Simulation summary

Formula, Space group, Case, Theory, Remark, Result
hydrogen-terminated silicon (111) surface with a single hydrogen atom on every outermost silicon atom, -, "ordered monolayer of the alkyne C6H10 (Si-H* + R-C≡CH → Si-CH=CHR*, R = butyl), packing density 5.21 molecules/nm², 2 per supercell", optB88-vdW on rev-vdW-DF2 geometries, not checked against measurements, "reaction energy per molecule (from the uncoated surface and the gas, negative if favourable) -2.19 eV"
the reaction SiHCH3* → SiCH3* + H* on Si-terminated TiSi(210) (axes b < c < a), -, -, harmonic transition-state theory on RPBE//rev-vdW-DF2, -, "log10 of the forward rate constant in s⁻¹ (200 °C) 6.5; log10 of the forward rate constant in s⁻¹ (300 °C) 7.6; log10 of the forward rate constant in s⁻¹ (400 °C) 8.4; log10 of the backward rate constant in s⁻¹ (300 °C, per site at unit coverages) 13.1"
antipolar o-ZrO₂ (Pbca) containing 6.25% La and 6.25% Gd on a cation basis plus compensating V_O on 3.12% of the O sublattice, -, "unstressed, disorder represented by a single Zr₂₈La₂Gd₂O₆₂ quasirandom cell", r²SCAN+rVV10, not checked against measurements; the polar phase is strongly distorted, energy relative to the polar Pca21 phase 1.0 meV per formula unit
clean GaAs(110) surface, -, "C atom (bonded to 3 H and C) of intact adsorbed EtOH, areal coverage of 0.74 per square nanometer", PBEsol ΔSCF on r²SCAN+rVV10 geometries, not checked against measurements, core-level C 1s binding-energy shift (relative to C bonded to 3 H and C in gaseous EtOH) -0.39 eV
a-Ga-Zn-O (cation ratio Ga:Zn = 1:2), -, "O atom (bonded to 1 Ga and 3 Zn at 1.85 to 2.17 Å), non-defective cell, melt-quench realization 2", LAK on r²SCAN geometries, such values missed their lab check; a learned potential made the glass, quadrupole coupling C_Q of ¹⁷O 2.27 MHz
aqueous cleavage of the Hf-O bond of Hf(OH)3-OAl(OH)2(H2O) (a cluster model of doped or mixed HfO2) by H3PO4, -, "pathway with the entering group first bound to the metal, at 1 M etchant with 3 more explicit waters", ωB97M-V/SMD//B3LYP-D4, "this method missed its lab check; no saddle was found, so a constrained structure stands in for it; includes the metal's uptake of water; the metal may hold too few waters; forms with a further bridge, which can be much lower, were left out", electronic energy of the first transition state relative to the separated reactants (Hf-O forms) -114.9 kJ/mol
Ta_Hf at the 180° domain wall on (100) in polar orthorhombic Hf₀.₅Zr₀.₅O₂ (space group Pca2_1), -, "with the tetragonal pattern reversed and the polar layers in register, cations ordered in planes that alternate along c, charge +1, defect at (0, 0, 0) of the non-polar parent's cell, one defect per 51 Å² of wall", HSE06 on r²SCAN+rVV10 geometries, "not checked against measurements; uncorrected for its images' field, which can attract the wall", binding energy to the wall (positive if they attract) 0.084 eV; size of its energy difference between the two domains 0.007 eV
the reaction MoI* → Mo* + I* on Si-terminated tetragonal MoSi2(112), -, -, RPBE//rev-vdW-DF2, -, activation barrier from the adsorbed reactant 0.82 eV
2H-molybdenum diselenide, -, interstitial carbon (Cᵢ), r²SCAN+rVV10, this charge state isn't settled, Bader charge of the C atom (defect charge -2) -1.07 e
α-quartz silica, "P3₂21, No. 154", "interstitial oxygen (Oᵢ), net magnetization 1 μB (q = -1), 0 μB (q = -2), metastable geometry for q = -2", hybrid DFT (HSE06), "such barriers missed their lab check, and real ones can be far lower", classical capture barrier from the configuration-coordinate curves (electron capture at charge -1) 0.10 eV; Marcus capture barrier (electron capture at charge -1) 0.14 eV; Marcus capture barrier (hole capture at charge -2) 0.91 eV
amorphous In-Ga-Zn oxide (In:Ga:Zn = 3:1:2), -, "In atom (neighbours O at 2.07, 2.09, 2.11, 2.18 and 2.21 Å; nearest metal In at 3.17 Å; 2.94 Å from the defect) at interstitial H (charge +1; as a hydroxyl; nearest metals Zn at 2.2 Å, Ga at 2.5 Å, In at 2.6 Å, In at 2.9 Å and In at 2.9 Å)", r²SCAN ΔSCF, "not checked against measurements; a learned potential made the glass; without the cell's charged background, about 0.2 eV higher per unit of positive charge", core-level In 3d binding-energy shift (relative to its element's mean in the defect-free film) 0.04 eV
0°-aligned WSe₂ homobilayer with a lateral offset midway between those of AbA BcB and AbA CaC stacking, -, "planes listed from the bottom, A/B/C for anions, vertical displacement field given as D/ε0, positive values point upward, atomic coordinates frozen", rev-vdW-DF2, not checked against measurements, energy relative to AbA BcB stacking at 2 V/nm 15.82 meV per unit cell
the reaction CH3CH* → CH3C* + H* on Al-terminated γ-TiAl(110), -, -, r²SCAN+rVV10//rev-vdW-DF2, the same calculation in rev-vdW-DF2 missed its lab check; the slab's lower magnetic state isn't used, activation barrier from the adsorbed reactant 0.43 eV
aqueous cleavage of the Si-Si bond of SiF-Si under the dimer of a nine-atom cage cut from Si(100) and capped with H (a cluster model of silicon) by F⁻, -, "3 extra explicit H2O, [etchant] = 1 M, associative pathway", ωB97M-V/SMD//B3LYP-D4, "this method missed its lab check; the change with temperature is unreliable; rough, as its top isn't a saddle", "Gibbs energy barrier at 80 °C (largest rise from the reactants or any minimum reached first) 73.4 kJ/mol; log10 of the Eyring rate per bond in s⁻¹ (80 °C, 1 mol/L of etchant) 2.0"
gas-phase reaction Sc(iPrCp)3 → Sc(iPrCp)2 + iPrCp, -, -, PBE0-D3(BJ), not checked against measurements, bond dissociation enthalpy at 298 K 287.3 kJ/mol; reaction entropy at 298 K and 1 bar 243 J/(mol K)
Ir(111)-(2×2) with 0.25 ML of O in fcc sites, -, "O atom (bonded to 3 Ir of the surface) of reacted O3 (split into O2 (on Ir) and O (on Ir)), areal coverage of 0.98 per square nanometer", r²SCAN ΔSCF on r²SCAN+rVV10 geometries, not checked against measurements; other products may be lower, "core-level O 1s binding-energy shift (relative to O bonded to O in gaseous O3, after adding the adsorbate-free surface's work function) -5.97 eV; initial-state part of the O 1s shift (relative to O bonded to O in gaseous O3, after adding the adsorbate-free surface's work function) -0.60 eV; final-state (screening) part of the O 1s shift (relative to O bonded to O in gaseous O3, after adding the adsorbate-free surface's work function) -5.37 eV"
AlHBr + H channel of gas-phase AlH₂Br dissociation, -, -, CCSD(T)//ωB97X-D3(BJ), not checked against measurements, bond dissociation energy at 0 K 3.55 eV
rutile tin dioxide, -, "iron substituting for tin (Fe(Sn)), charge -1, spin 5/2, about D2h symmetry, nucleus: Sn with 6 O at 2.06 to 2.07 Å, 5.86 Å from the atom with the most spin, mean of 4 alike", hybrid DFT (HSE06), the isotropic part lacks core polarization, principal ¹¹⁹Sn hyperfine value (smallest in size) 0.43 MHz; principal ¹¹⁹Sn hyperfine value (middle in size) 0.81 MHz; principal ¹¹⁹Sn hyperfine value (largest in size) 0.87 MHz
substitutional carbon impurity on a host site 0.7 Å below the stepped (211) face of rhodium, -, C does not stay on-site when relaxed, RPBE on rescaled rev-vdW-DF2 geometries, "the same calculation in rev-vdW-DF2 missed its lab check on pure metals; metastable, as a structure with a displaced host atom lies lower", "substitution energy (C taken from gaseous CH4 minus 2 H2, Rh returned to solid Rh) 2.64 eV; segregation energy (from the like site 4.5 Å deep, negative if this site is favored) -0.91 eV"
"P-doped 3C-SiC (F-43m, 4.5×10²⁰ cm⁻³, 0.926% of Si sites substituted)", -, "neutral dopants arranged periodically, fixed undoped r2SCAN cell, without spin-orbit interaction", DFT (r2SCAN), not checked against measurements, Fermi level above the conduction band edge (undoped host with as many electrons in rigid bands) 0.305 eV; density of states at the Fermi level (undoped host with as many electrons in rigid bands) 2.3e+21 per eV per cm³
an N dangling bond (backed by two Ga and one Al) near the interface of Al2O3 on Al0.25Ga0.75N(0001), -, "1.1 Å into the Al0.25Ga0.75N from interface 2, the N face, (000-1), of Al0.25Ga0.75N against Al2O3, total charge 0, reaction: N-H + H′2 → N-H′ + HH′", RPBE + transition-state theory with a kT/h prefactor, one path at one site in one model; not checked against measurements, log10 of the zero-point-corrected forward rate per second (at 125 °C) -15.9; log10 of the zero-point-corrected forward rate per second (at 400 °C) -3.9; log10 of the zero-point-corrected reverse rate per second (at 125 °C) -16.0; log10 of the zero-point-corrected reverse rate per second (at 400 °C) -3.9
aqueous substitution reaction between H₃PO₄ and Zr(OH)₃(OSi(OH)₃) yielding Zr(OH)₃(OP(O)(OH)₂) and Si(OH)₄, -, "purely implicit solvation in pure water, undissociated molecules at 1 M", LC-ωPBE-D3(BJ)/SMD//B3LYP-D4, checked against only a few measurements, Gibbs energy of reaction at 25 °C -12.2 kJ/mol
polar Pca2₁ phase of HfO₂ with 6.25 cat.% Al and compensating vacancies on 1.56% of O sites, -, "(001) film, -2% biaxial strain, Hf₃₀Al₂O₆₃ SQS cell, single domain, axis 1 = long axis, axis 3 ∥ P (fluorite reference)", DFT (PBEsol), not checked against measurements, elastic constant C11 406 GPa; elastic constant C22 402 GPa; elastic constant C33 426 GPa; elastic constant C23 153 GPa; elastic constant C13 127 GPa; elastic constant C12 189 GPa
Cl-for-Ni substitution at the Σ5 (210)[001] STGB of fluorite NiSi₂, -, 1 solute atom per 1.30 nm², RPBE, "not checked against measurements; a lower, rearranged form isn't counted; the cut leaves faces that lie above the crystal's plain ones", Rice-Wang change in the work of separation per solute atom (negative if embrittling) (solute at its most stable site on either fracture surface) -3.00 eV